DFT results

Q: What does r²SCAN-L give for Sn2Si4C5Ge (space group No. 25) (P = 10 GPa)?
A: The density of states within about 0.4 eV of the Fermi level is 0.081 states/eV per atom.

Q: What does TM give for Ta2TiSiC4 (space group No. 156)?
A: The volume is 12.8 Å³ per atom.

Q: What does r2SCAN meta-GGA give for La4Ag2CdGa (space group R-3m)?
A: The volume is 28.2 Å³ per atom.

Q: What does SevenNet-0 (machine-learned potential) give for La2NiSn (space group No. 62) (remark: doubtful: it relaxed to a cell whose proportions differ from the given one's by over 8%)?
A: The volume is 28.3 Å³ per atom.